We ran PET-MAD-S 1.6 (machine-learned potential) on K₂ClBr in P4/mmm and found that its cell volume per atom is 33.7 Å³ per atom.
We ran TM on MgTiN2 in R-3m and found that its cell volume per atom is 9.8 Å³ per atom.